DFT results

Crystal  Case  Theory  Remark  Result
low-density amorphous InGaZnO<sub>4</sub> (4.75 g/cm³)  O atom (of those within 4 Å) whose 1s level changes most at an O vacancy (charge +2)  r2SCAN with a full core hole  such values missed their lab check; a learned potential made the glass; some sites include a lasting rearrangement of the glass  shift of the centroid of the O K-edge absorption (relative to the same atom without the defect, mean over 15 sites) -0.07 eV; shift of the centroid of the O K-edge absorption (relative to the same atom without the defect, lowest of 15 sites) -0.35 eV; shift of the centroid of the O K-edge absorption (relative to the same atom without the defect, highest of 15 sites) 0.20 eV; scatter (1σ) of the shift of the centroid of the O K-edge absorption (over 15 sites) 0.17 eV
amorphous In-Ga-Zn oxide (In:Ga:Zn = 2:1:1)  O atom (of those within 4 Å) whose 1s level changes most at an O vacancy (charge 0)  LAK with a full core hole on r2SCAN geometries  such values missed their lab check; a learned potential made the glass; some sites may ionize in a larger cell; some sites include a lasting rearrangement of the glass  shift of the centroid of the O K-edge absorption (relative to the same atom without the defect, mean over 16 sites) -0.01 eV; shift of the centroid of the O K-edge absorption (relative to the same atom without the defect, lowest of 16 sites) -0.50 eV; shift of the centroid of the O K-edge absorption (relative to the same atom without the defect, highest of 16 sites) 0.43 eV; scatter (1σ) of the shift of the centroid of the O K-edge absorption (over 16 sites) 0.23 eV; shift of the centroid of the O K-edge absorption (relative to the same atom without the defect, mean over the 3 sites where it's bonded to 2 In and 1 Ga) 0.21 eV; shift of the centroid of the O K-edge absorption (relative to the same atom without the defect, mean over the 4 sites where it's bonded to 2 In and 1 Zn) -0.05 eV